Calculated properties

C3N6Y2 (space group R-3c) by a calculation of effective masses (r²SCAN on HSE06's structure, without spin-orbit coupling) → splitting between the spin-up and spin-down conduction band minima 0.00 eV, energy of the next band above the CBM at the same k-point, relative to the CBM 0.25 eV, closest approach in energy of the top valence band to the next lower band around the VBM 0.00 eV, minimum eigenvalue of the hole effective-mass tensor 2.13 m_e, mh* along the heaviest direction 3.75 m_e, depth of the highest opposite-spin valence state below the valence band maximum 0.00 eV
BiB3O6 (space group Pca21) by a calculation of effective masses (r²SCAN on HSE06's structure, without spin-orbit coupling) → splitting between the spin-up and spin-down conduction band minima 0.00 eV, energy of the next band above the CBM at the same k-point, relative to the CBM 0.24 eV, closest approach in energy of the top valence band to the next lower band around the VBM 0.00 eV, minimum eigenvalue of the hole effective-mass tensor 1.14 m_e, depth of the highest opposite-spin valence state below the valence band maximum 0.00 eV, energy separation between the highest and second-highest valence bands at the VBM k-point 0.01 eV